Calculated properties

## CuBe$_{2}$GaTe$_{4}$ (I-42m), electrons in the conduction band
r2SCAN + SOC results
remark: The undoped crystal's own electrons and holes change the coefficient by 10 μV/K or more up to 10¹⁸ per cm³ at 900 K, and the second set's often at heavier doping and lower temperature too. Those values hang on the gap, and on giving electrons and holes the same relaxation time. r2SCAN usually makes a gap too narrow. HSE06 gives these bands a gap of 1.37 eV
maximum PF/τ at room temperature: 3.3 ×10¹⁰ W/(m K² s)
maximum PF/τ at 600 K: 13 ×10¹⁰ W/(m K² s)
maximum PF/τ at 900 K: 25 ×10¹⁰ W/(m K² s)